Calculated properties

rhombohedral Ga2Al3As4Sb [R3m, rhombohedral] was studied in PET-OMat-S (machine-learned potential), where its G_H equals 35.51 GPa, its isotropic Young's modulus in the Voigt–Reuss–Hill (VRH) scheme equals 88.69 GPa, its elastic stiffness c11 equals 110.3 GPa, its elastic stiffness c12 equals 34.17 GPa, its elastic stiffness c13 equals 29.58 GPa and its elastic stiffness c33 equals 122.5 GPa.